Calculated properties

SCAN run on NbZrSi4 in Amm2 finished: calculated band gap E_g = 0.0 eV